Computed values

crystal & space group & system & functional & remark & result \\
\hline
BaFe$_{2}$Se$_{4}$ & I4/m, tetragonal & - & r²SCAN & not the ground state; doubtful & D(E) averaged from about 0.2 eV below to about 0.2 eV above E$_{F}$ 0.876 states/eV per atom \\
SrPt3Si2 & P63/mmc & neutral Si-on-Pt antisite (12-fold site), 36-atom cell & GGA-PBEsol & doubtful & D(E) averaged from about 0.4 eV below to about 0.4 eV above E$_{F}$ 0.378 states/eV per atom \\
Ba$_{3}$Lu$_{2}$O$_{6}$ & I4/mmm, tetragonal & - & r²SCAN+rVV10 & - & reciprocal of the direction-averaged inverse hole effective mass 1.816 m_e \\
VRu2Zn & Fm-3m & neutral Ru vacancy, 32-atom cell, from the pure elements & r²SCAN & - & formation energy 1.90 eV \\
FeCd6 & Cmcm & - & MACE-MPA-0 (machine-learned potential) & - & volume per atom 21.1 Å³ per atom \\
VMo & Fd-3m & (110) surface, 8.6 Å film & PET-OMAD-S (machine-learned potential) & - & surface energy σ 2.90 J/m^2 \\
Hg$_{3}$Se$_{2}$Te & Cc, monoclinic & point defect Cl$_\text{Te}$, 1 in 6 & r²SCAN+D4 & doubtful: it includes the strain energy of another functional's geometry & substitution energy -0.39 eV \\
PbSn$_{3}$TeSe$_{3}$ & Amm2, orthorhombic & - & PET-OMAD-S (machine-learned potential) & - & Voigt–Reuss–Hill shear modulus 19.56 GPa; E$_{VRH}$ 50.78 GPa; highest Gamma-point phonon wavenumber of the calculated cell 138.3 1/cm; formation energy referenced to the Cmmm phases of PbSn$_{3}$Te$_{4}$ and PbSn$_{3}$Se$_{4}$ 11.45 meV per atom; Poisson's ratio (Voigt–Reuss–Hill average) 0.298; speed of sound (longitudinal, polycrystalline) 3.160 km s⁻¹ \\